First-principles data

- (001)-oriented polar orthorhombic HfO2 (space group Pca2_1) between short-circuited tantalum-terminated TaC(111) electrodes, tFE = 8 cation layers, B1-TaC strained to the FE lattice, abrupt monodomain model, P vs. cubic fluorite: LDA on r2SCAN+rVV10 geometries (remark: the same calculation in HSE06 missed its lab check) electron barrier height for polarization directed away from the interface 1.10 eV, conduction-band offset from the electrode Fermi level (P toward the interface) 1.67 eV, hole Schottky barrier height with polarization pointing away from the interface 3.24 eV, hole Schottky barrier height with polarization pointing toward the interface 2.67 eV
- TaN/Al0.75Sc0.25N/TaN stack in short circuit ((0001)-oriented wurtzite film, N-terminated (111) electrodes), film thickness 8 cation planes, less abundant cation ordered in zigzag chains, rock-salt-structured TaN strained in-plane to match the film, atomically sharp interfaces, single-domain state: HSE06 band edges on the r2SCAN+rVV10 line-up (remark: this method missed its lab check; an electrode reconstructed) electron barrier height for polarization directed away from the interface 2.08 eV, conduction-band offset from the electrode Fermi level (P toward the interface) 2.54 eV, hole Schottky barrier height with polarization pointing away from the interface 3.09 eV, hole Schottky barrier height with polarization pointing toward the interface 2.63 eV
- shorted MIM structure with TiN(001) plates and a (001)-oriented P4mm PbTiO3 insulator, 16 cation planes thick, ending in TiO2 below and PbO above, rock-salt TiN strained to fit the film, abrupt single-domain model, polarized toward the top interface: HSE06 band edges on the r2SCAN+rVV10 line-up (remark: this method missed its lab check; the electrode is strained by up to 8.1%; sensitive to the k-mesh; carriers spilled into the film in r2SCAN+rVV10, so barriers and fields reflect a pinned band edge, not the interface) electron barrier height for polarization directed away from the interface 0.42 eV, conduction-band offset from the electrode Fermi level (P toward the interface) 0.26 eV, hole Schottky barrier height with polarization pointing away from the interface 2.50 eV, hole Schottky barrier height with polarization pointing toward the interface 2.67 eV
- shorted MIM structure with TiN(001) plates and a (001)-oriented P4mm BaTiO3 insulator, 16 cation planes thick, ending in TiO2 below and BaO above, rock-salt TiN strained to fit the film, abrupt single-domain model, polarized toward the top interface: r2SCAN+rVV10 (remark: the same calculation in HSE06 missed its lab check; the electrode is strained by up to 6.1%; carriers spilled into the film in r2SCAN+rVV10, so barriers and fields reflect a pinned band edge, not the interface) electron barrier height for polarization directed away from the interface -0.02 eV, conduction-band offset from the electrode Fermi level (P toward the interface) -0.21 eV, hole Schottky barrier height with polarization pointing away from the interface 2.24 eV, hole Schottky barrier height with polarization pointing toward the interface 2.43 eV
- shorted capacitor of monoclinic (P21/c) HfO2 (001) between Ti-ended TiN(111) electrodes, 8 cation planes thick, clamped to the polar phase's lattice, twofold axis a along the polar phase's long axis, rock-salt TiN strained to fit the film, abrupt single-domain model: r2SCAN+rVV10 (remark: the same calculation in HSE06 missed its lab check) n-type Schottky barrier height ΦBn (mean of the two interfaces) 0.58 eV, valence band offset to the electrode Fermi level, averaged over both interfaces 4.00 eV
- Rh(001)/P4mm-KNbO3(001)/Rh(001) junction in short circuit, 17 cation planes thick, ending in NbO2, fcc Rh strained to fit the film, abrupt single-domain model: PBEsol on r2SCAN+rVV10 geometries (remark: the same calculation in HSE06 missed its lab check; sensitive to the k-mesh; carriers spilled into the film in r2SCAN+rVV10, so barriers and fields reflect a pinned band edge, not the interface) electron barrier height for polarization directed away from the interface 0.04 eV, conduction-band offset from the electrode Fermi level (P toward the interface) -0.50 eV, hole Schottky barrier height with polarization pointing away from the interface 1.51 eV, hole Schottky barrier height with polarization pointing toward the interface 2.04 eV
- ferroelectric Pca2_1 Hf0.5Zr0.5O2(001) film sandwiched between Mo(110) electrodes under short-circuit conditions, single-domain ordered alloy film of 8 cation planes at a biaxial strain of -1%, atomically sharp contacts to bcc molybdenum strained to match it, polarization with respect to the cubic fluorite phase: PBEsol on r2SCAN+rVV10 geometries (remark: the same calculation in HSE06 missed its lab check) electron barrier height for polarization directed away from the interface 1.65 eV, conduction-band offset from the electrode Fermi level (P toward the interface) 1.65 eV, hole Schottky barrier height with polarization pointing away from the interface 2.40 eV, hole Schottky barrier height with polarization pointing toward the interface 2.41 eV
- Pt(001)/P4mm-PbTiO3(001)/Pt(001) junction in short circuit, tFE = 17 cation layers, TiO2-terminated, film strain εxx = εyy = -1%, FCC Pt strained to the FE lattice, sharp interfaces, single domain: RPBE on r2SCAN+rVV10 geometries (remark: the same calculation in HSE06 missed its lab check) electron barrier height for polarization directed away from the interface 0.85 eV, conduction-band offset from the electrode Fermi level (P toward the interface) 0.80 eV, hole Schottky barrier height with polarization pointing away from the interface 0.94 eV, hole Schottky barrier height with polarization pointing toward the interface 1.00 eV
- ferroelectric Pca2_1 ZrO2(001) film sandwiched between V(110) electrodes under short-circuit conditions, 8 cation monolayers, bcc vanadium epitaxially strained to the film, atomically sharp interfaces, single domain, P measured from cubic fluorite: PBEsol with a finer k-mesh on r2SCAN+rVV10 geometries (remark: the same calculation in HSE06 missed its lab check; a band edge is near the Fermi level in r2SCAN+rVV10, so carriers may spill into the film) electron barrier height for polarization directed away from the interface 0.73 eV, conduction-band offset from the electrode Fermi level (P toward the interface) 0.23 eV, hole Schottky barrier height with polarization pointing away from the interface 3.12 eV, hole Schottky barrier height with polarization pointing toward the interface 3.62 eV
- (001)-oriented polar orthorhombic Hf0.5Zr0.5O2 (space group Pca2_1) between short-circuited titanium-terminated TiC(111) electrodes, 8-cation-layer ordered-alloy film, NaCl-type TiC coherently strained to it, single domain, atomically abrupt interfaces, cubic fluorite as the polarization reference: TASK on r2SCAN+rVV10 geometries (remark: the same calculation in HSE06 missed its lab check; the film became distorted at an interface) electron barrier height for polarization directed away from the interface 0.92 eV, conduction-band offset from the electrode Fermi level (P toward the interface) 0.53 eV, hole Schottky barrier height with polarization pointing away from the interface 4.39 eV, hole Schottky barrier height with polarization pointing toward the interface 4.78 eV
- Al(001)/P4mm-PbZr0.5Ti0.5O3(001)/Al(001) junction in short circuit, 17 cation planes thick, ending in (Zr,Ti)O2, ordered alloy, fcc Al strained to fit the film, abrupt single-domain model: PBEsol with a finer k-mesh on r2SCAN+rVV10 geometries (remark: the same calculation in HSE06 missed its lab check; carriers spilled into the film in r2SCAN+rVV10, so barriers and fields reflect a pinned band edge, not the interface) electron barrier height for polarization directed away from the interface -0.13 eV, conduction-band offset from the electrode Fermi level (P toward the interface) 0.49 eV, hole Schottky barrier height with polarization pointing away from the interface 2.52 eV, hole Schottky barrier height with polarization pointing toward the interface 1.90 eV
- a shorted capacitor of tetragonal (P4mm) PbTiO3 (001) between RuO2-ended SrRuO3(001) electrodes, 9 cation planes thick, ending in PbO, cubic perovskite SrRuO3 strained to fit the film, abrupt single-domain model: TASK on r2SCAN+rVV10 geometries (remark: the same calculation in HSE06 missed its lab check; the film is so thin that its interfaces distort its middle) electron barrier height for polarization directed away from the interface 1.15 eV, conduction-band offset from the electrode Fermi level (P toward the interface) 0.48 eV, hole Schottky barrier height with polarization pointing away from the interface 1.24 eV, hole Schottky barrier height with polarization pointing toward the interface 1.92 eV
- a shorted capacitor of polar (Pca21) Hf0.5Zr0.5O2 (001) between Ti-ended TiN(111) electrodes, 8 cation planes thick, ordered alloy, at +2% biaxial strain, rock-salt TiN strained to fit the film, abrupt single-domain model, polarization counted from cubic fluorite: spin-polarized r2SCAN+rVV10 on geometries relaxed without spin (remark: the same calculation in HSE06 missed its lab check; a band edge is near the Fermi level in r2SCAN+rVV10, so carriers may spill into the film) electron barrier height for polarization directed away from the interface 0.71 eV, conduction-band offset from the electrode Fermi level (P toward the interface) 0.26 eV, hole Schottky barrier height with polarization pointing away from the interface 3.89 eV, hole Schottky barrier height with polarization pointing toward the interface 4.33 eV
- shorted MIM structure with TiC(001) plates and a (001)-oriented P4mm BaTiO3 insulator, 17 cation planes thick, ending in TiO2, rock-salt TiC strained to fit the film, abrupt single-domain model: r2SCAN+rVV10 (remark: the same calculation in HSE06 missed its lab check; the electrode is strained by up to 8.2%; carriers spilled into the film in r2SCAN+rVV10, so barriers and fields reflect a pinned band edge, not the interface) electron barrier height for polarization directed away from the interface 0.63 eV, conduction-band offset from the electrode Fermi level (P toward the interface) -0.14 eV, hole Schottky barrier height with polarization pointing away from the interface 1.57 eV, hole Schottky barrier height with polarization pointing toward the interface 2.34 eV
- TiN/Al0.67Sc0.33N/TiN stack in short circuit ((0001)-oriented wurtzite film, Ti-terminated (111) electrodes), 8 cation planes thick, ordered alloy with zigzag chains of the rarer cation, rock-salt TiN strained to fit the film, abrupt single-domain model, with 2/3 N added for each outermost cation at its top interface, polarized toward the top interface: PBEsol on r2SCAN+rVV10 geometries (remark: the same calculation in HSE06 missed its lab check; the electrode is strained by up to 5.6%) electron barrier height for polarization directed away from the interface 0.45 eV, conduction-band offset from the electrode Fermi level (P toward the interface) 1.47 eV, hole Schottky barrier height with polarization pointing away from the interface 2.40 eV, hole Schottky barrier height with polarization pointing toward the interface 1.38 eV
- wurtzite Al0.67Sc0.33N(0001) film sandwiched between two Ir(110) electrodes under short-circuit boundary conditions, monodomain ferroelectric 8 cation layers thick, fcc Ir strained to be commensurate with it, less abundant cation ordered into zigzag chains, sharp interfaces: LDA on r2SCAN+rVV10 geometries (remark: the same calculation in HSE06 missed its lab check) electron barrier height for polarization directed away from the interface 1.45 eV, conduction-band offset from the electrode Fermi level (P toward the interface) 0.87 eV, hole Schottky barrier height with polarization pointing away from the interface 1.15 eV, hole Schottky barrier height with polarization pointing toward the interface 1.73 eV
- wurtzite Al0.67Sc0.33N(0001) film sandwiched between two Al(111) electrodes under short-circuit boundary conditions, 8 cation planes thick, ordered alloy with zigzag chains of the rarer cation, fcc Al strained to fit the film, abrupt single-domain model, with 1/3 N removed for each outermost cation at its top interface, polarized toward the top interface: LDA on r2SCAN+rVV10 geometries (remark: the same calculation in HSE06 missed its lab check; an electrode reconstructed; a band edge may be pinned at the Fermi level) electron barrier height for polarization directed away from the interface 0.59 eV, conduction-band offset from the electrode Fermi level (P toward the interface) 0.25 eV, hole Schottky barrier height with polarization pointing away from the interface 2.10 eV, hole Schottky barrier height with polarization pointing toward the interface 2.43 eV
- NiAl/AlN/NiAl stack in short circuit ((0001)-oriented wurtzite film, Ni-terminated (001) electrodes), 8 cation layers, CsCl-type NiAl pseudomorphic to the film, single ferroelectric domain, abrupt junctions: PBEsol on r2SCAN+rVV10 geometries (remark: the same calculation in HSE06 missed its lab check; the electrode is strained by up to 6.0%) electron barrier height for polarization directed away from the interface 2.88 eV, conduction-band offset from the electrode Fermi level (P toward the interface) 2.32 eV, hole Schottky barrier height with polarization pointing away from the interface 1.32 eV, hole Schottky barrier height with polarization pointing toward the interface 1.88 eV
- ferroelectric Pca2_1 Hf0.5Zr0.5O2(111) film sandwiched between Ru(0001) electrodes under short-circuit conditions, 6 cation planes thick, ordered alloy, hcp Ru strained to fit the film, abrupt single-domain model, polarization counted from cubic fluorite, with 1 O added for each outermost cation at its top interface, polarized toward the top interface: HSE06 band edges on the r2SCAN+rVV10 line-up (remark: this method missed its lab check) electron barrier height for polarization directed away from the interface 2.30 eV, conduction-band offset from the electrode Fermi level (P toward the interface) 3.07 eV, hole Schottky barrier height with polarization pointing away from the interface 3.46 eV, hole Schottky barrier height with polarization pointing toward the interface 2.69 eV
- shorted TaN/HfO2/TaN ferroelectric capacitor (Pca21 film, all layers (001)-oriented), tFE = 8 cation layers, B1-TaN strained to the FE lattice, abrupt monodomain model, P vs. cubic fluorite: PBEsol on r2SCAN+rVV10 geometries (remark: the same calculation in HSE06 missed its lab check; the electrode is strained by up to 6.4%; an electrode reconstructed) electron barrier height for polarization directed away from the interface 1.58 eV, conduction-band offset from the electrode Fermi level (P toward the interface) 0.89 eV, hole Schottky barrier height with polarization pointing away from the interface 2.77 eV, hole Schottky barrier height with polarization pointing toward the interface 3.46 eV
- ferroelectric Pca2_1 ZrO2(111) film sandwiched between Ru(0001) electrodes under short-circuit conditions, abrupt-interface single-domain slab with 6 cation planes, film lattice imposed in plane on hcp Ru, zero of polarization at cubic fluorite: PBEsol with a finer k-mesh on r2SCAN+rVV10 geometries (remark: the same calculation in HSE06 missed its lab check) electron barrier height for polarization directed away from the interface 1.38 eV, conduction-band offset from the electrode Fermi level (P toward the interface) 1.57 eV, hole Schottky barrier height with polarization pointing away from the interface 2.43 eV, hole Schottky barrier height with polarization pointing toward the interface 2.24 eV
- ferroelectric Pca2_1 Hf0.5Zr0.5O2(001) film sandwiched between W(110) electrodes under short-circuit conditions, 8 cation layers thick, ordered alloy, bcc W strained to match the film, abrupt interfaces, single domain, polarization relative to cubic fluorite, 1/2 extra N per outermost cation at the top interface, P pointing toward that interface: r2SCAN+rVV10 (remark: the same calculation in HSE06 missed its lab check) electron barrier height for polarization directed away from the interface 1.62 eV, conduction-band offset from the electrode Fermi level (P toward the interface) 1.85 eV, hole Schottky barrier height with polarization pointing away from the interface 3.00 eV, hole Schottky barrier height with polarization pointing toward the interface 2.76 eV
- shorted MIM structure with VN(001) plates and a (001)-oriented P4mm BaTiO3 insulator, 17 cation planes thick, ending in BaO, rock-salt VN strained to fit the film, abrupt single-domain model: RPBE on r2SCAN+rVV10 geometries (remark: the same calculation in HSE06 missed its lab check; carriers spilled into the film in r2SCAN+rVV10, so barriers and fields reflect a pinned band edge, not the interface) electron barrier height for polarization directed away from the interface -0.42 eV, conduction-band offset from the electrode Fermi level (P toward the interface) 0.05 eV, hole Schottky barrier height with polarization pointing away from the interface 2.34 eV, hole Schottky barrier height with polarization pointing toward the interface 1.87 eV
- wurtzite AlN(0001) film sandwiched between two V(110) electrodes under short-circuit boundary conditions, single-domain film of 8 cation layers, sharp interfaces, bcc V electrodes strained to the film lattice: HSE06 band edges on the r2SCAN+rVV10 line-up (remark: this method missed its lab check) electron barrier height for polarization directed away from the interface 1.86 eV, conduction-band offset from the electrode Fermi level (P toward the interface) 3.00 eV, hole Schottky barrier height with polarization pointing away from the interface 3.84 eV, hole Schottky barrier height with polarization pointing toward the interface 2.70 eV
- tetragonal P4mm BaTiO3(001) slab between two Ni-terminated NiAl(001) contacts held at the same potential, 16 cation planes thick, ending in TiO2 below and BaO above, CsCl-type NiAl strained to fit the film, abrupt single-domain model, polarized toward the top interface: LDA on r2SCAN+rVV10 geometries (remark: the same calculation in HSE06 missed its lab check; a band edge is near the Fermi level in r2SCAN+rVV10, so carriers may spill into the film) electron barrier height for polarization directed away from the interface 0.15 eV, conduction-band offset from the electrode Fermi level (P toward the interface) 0.09 eV, hole Schottky barrier height with polarization pointing away from the interface 1.62 eV, hole Schottky barrier height with polarization pointing toward the interface 1.69 eV
- a shorted capacitor of polar (Pca21) HfO2 (001) between Si-ended CoSi2(001) electrodes, 8 cation planes thick, fluorite-type CoSi2 strained to fit the film, abrupt single-domain model, polarization counted from cubic fluorite: PBEsol with a finer k-mesh on r2SCAN+rVV10 geometries (remark: the same calculation in HSE06 missed its lab check; the electrode is strained by up to 5.6%) electron barrier height for polarization directed away from the interface 1.59 eV, conduction-band offset from the electrode Fermi level (P toward the interface) 1.52 eV, hole Schottky barrier height with polarization pointing away from the interface 2.77 eV, hole Schottky barrier height with polarization pointing toward the interface 2.84 eV
- a shorted capacitor of polar (Pca21) Hf0.5Zr0.5O2 (001) between NbN(001) electrodes, 8 cation planes thick, ordered alloy, rock-salt NbN strained to fit the film, abrupt single-domain model, polarization counted from cubic fluorite: HSE06 band edges on the r2SCAN+rVV10 line-up (remark: this method missed its lab check; the electrode is strained by up to 6.6%; the film became distorted at an interface) electron barrier height for polarization directed away from the interface 2.55 eV, conduction-band offset from the electrode Fermi level (P toward the interface) 1.73 eV, hole Schottky barrier height with polarization pointing away from the interface 3.21 eV, hole Schottky barrier height with polarization pointing toward the interface 4.02 eV
- tetragonal P4mm PbTiO3(001) slab between two Rh-terminated RhAl(001) contacts held at the same potential, 16 cation planes thick, ending in TiO2 below and PbO above, CsCl-type RhAl strained to fit the film, abrupt single-domain model, polarized away from the top interface: HSE06 band edges on the r2SCAN+rVV10 line-up (remark: this method missed its lab check; the electrode is strained by up to 7.8%; carriers spilled into the film in r2SCAN+rVV10, so barriers and fields reflect a pinned band edge, not the interface) electron barrier height for polarization directed away from the interface 1.27 eV, conduction-band offset from the electrode Fermi level (P toward the interface) 0.13 eV, hole Schottky barrier height with polarization pointing away from the interface 1.62 eV, hole Schottky barrier height with polarization pointing toward the interface 2.76 eV
- wurtzite Al0.67Sc0.33N(0001) capacitor with Ru(0001) electrodes under short-circuit boundary conditions, 8 cation layers thick, ordered alloy with zigzag minority-cation chains, hcp Ru strained to match the film, single domain, abrupt interfaces: r2SCAN+rVV10 (remark: the same calculation in HSE06 missed its lab check) electron barrier height for polarization directed away from the interface 1.45 eV, conduction-band offset from the electrode Fermi level (P toward the interface) 1.74 eV, hole Schottky barrier height with polarization pointing away from the interface 1.89 eV, hole Schottky barrier height with polarization pointing toward the interface 1.60 eV
- short-circuited SrIrO3/KNbO3/SrIrO3 (001) capacitor with a tetragonal P4mm film and IrO2-terminated electrodes, film: 17 cation layers, termination: KO, electrodes: SrIrO3 (cubic perovskite) strained to the film, model: abrupt single-domain: r2SCAN+rVV10 (remark: the same calculation in HSE06 missed its lab check; sensitive to spin) electron barrier height for polarization directed away from the interface 1.30 eV, conduction-band offset from the electrode Fermi level (P toward the interface) 0.42 eV, hole Schottky barrier height with polarization pointing away from the interface 0.67 eV, hole Schottky barrier height with polarization pointing toward the interface 1.55 eV
- a shorted capacitor of wurtzite AlN (0001) between Mo(110) electrodes, 12 cation planes thick, bcc Mo strained to fit the film, abrupt single-domain model: RPBE on r2SCAN+rVV10 geometries (remark: the same calculation in HSE06 missed its lab check) electron barrier height for polarization directed away from the interface 1.93 eV, conduction-band offset from the electrode Fermi level (P toward the interface) 2.54 eV, hole Schottky barrier height with polarization pointing away from the interface 2.42 eV, hole Schottky barrier height with polarization pointing toward the interface 1.81 eV
- (111)-oriented polar orthorhombic Hf0.5Zr0.5O2 (space group Pca2_1) between short-circuited nitrogen-terminated MoN(0001) electrodes, thickness = 6 cation planes, ordered alloy configuration, misfit strain applied to the NiAs-type MoN electrodes, abrupt interfaces and a single domain assumed, polarization w.r.t. nonpolar cubic fluorite: TASK on r2SCAN+rVV10 geometries (remark: the same calculation in HSE06 missed its lab check; the electrode is strained by up to 5.4%; an electrode reconstructed) electron barrier height for polarization directed away from the interface 3.62 eV, conduction-band offset from the electrode Fermi level (P toward the interface) 3.30 eV, hole Schottky barrier height with polarization pointing away from the interface 1.68 eV, hole Schottky barrier height with polarization pointing toward the interface 2.00 eV